{"formula": "(001)-oriented Ni5Be4Si2 surface", "sg": "Immm", "case": "without spin polarization", "xc": "r2SCAN", "γ_surf [J/m^2]": 2.18}
{"formula": "Li2SrCdAs2", "sg": "P3m1", "xc": "evGW0", "theoretical bandgap [eV]": 1.22}
{"formula": "WRuB4", "sg": "P-6m2", "xc": "r2SCAN", "V/N [A^3/atom]": 9.2}
{"formula": "Li4RhH5", "sg": "I4/m", "xc": "r2SCAN+rVV10", "decomposition energy (negative if stable) [meV/atom]": 24, "density of states at the Fermi level [per eV per atom]": 0.14}
{"formula": "Ti13Mo4Pt15N6", "sg": "Pm-3m", "xc": "r2SCAN", "V/N [A^3/atom]": 13.5}
{"formula": "Sr16Hf7PoO32", "sg": "P2/m", "xc": "r2SCAN", "theoretical bandgap [eV]": 2.81}
{"formula": "(001)-oriented BaW24Al6B24 surface", "sg": "P-42m", "xc": "r2SCAN", "work function φ [eV]": 1.76}
{"formula": "Sn2GeO6", "sg": "Pbcn", "xc": "r2SCAN", "heat of formation [eV atom⁻¹]": -1.82}
{"formula": "(111)-oriented Li7CuGa8Te16 surface", "sg": "P-4", "xc": "r2SCAN", "γ_surf [J/m^2]": 0.36}
{"formula": "Ta31CuC32", "sg": "Pm-3m", "case": "without spin polarization", "xc": "r2SCAN", "V/N [A^3/atom]": 11.1}
{"formula": "(11-20)-oriented K8Gd8O13N3H3 surface", "sg": "R-3m", "xc": "r2SCAN", "γ_surf [J/m^2]": 0.88}
{"formula": "(102)-oriented Zr5W3Re4Si6 surface", "sg": "Amm2", "xc": "r2SCAN", "γ_surf [J/m^2]": 2.79}
{"formula": "Zr2Nb2Mn3Fe3Si2", "sg": "P-6m2", "xc": "r2SCAN", "remark": "the magnetic order is undecided", "net spin moment [μB/atom]": 0.32}
{"formula": "(001)-oriented Ta6Ga2Ge9As surface", "sg": "C2", "xc": "RPBE", "DFT-RPBE adsorption energy E_ads of H [eV]": -0.14, "DFT-RPBE adsorption energy E_ads of N [eV]": -0.61, "RPBE adsorption energy difference E_ads(H) − E_ads(N) [eV]": 0.46}
{"formula": "wurtzite GaAs", "sg": "P63mc", "case": "gap: HSE06, wavelength: 589, thickness: 500", "xc": "r2SCAN", "theoretical EP at the smallest direct gap [eV]": 10.92}
{"formula": "Tc3Co", "sg": "P63/mmc", "xc": "OFR2", "net spin moment [μB/atom]": 0.00}
{"formula": "ScHf4O9(OH)", "sg": "Pca21", "xc": "HSE06", "theoretical smallest valence-to-conduction band separation at the same k-point [eV]": 5.59}
{"formula": "(001)-oriented Ta3Co3GaSiAs surface", "sg": "C2221", "case": "without spin polarization", "xc": "r2SCAN", "γ_surf [J/m^2]": 2.92}
{"formula": "RhZr24O47", "sg": "P1", "xc": "PBEsol", "heat of formation [eV atom⁻¹]": -3.41}
{"formula": "CdGe15F32", "sg": "P1", "xc": "r2SCAN+D4", "net spin moment [μB/atom]": 0.00}
{"formula": "(10-11)-oriented AuReN2 surface", "sg": "P-6m2", "xc": "r2SCAN", "γ_surf [J/m^2]": 2.06}
{"formula": "LiAlSiO4", "sg": "I-4", "xc": "DD-r2SCANH", "Eg^dir − Eg (DD-r2SCANH) [eV]": 0.40}
{"formula": "HfZr2TiSi6Se2", "sg": "Pmma", "xc": "r2SCAN", "heat of formation [eV atom⁻¹]": -0.88}
{"formula": "Zr2VAl3", "sg": "R-3m", "xc": "PBEsol", "bulk modulus B0 [GPa]": 123}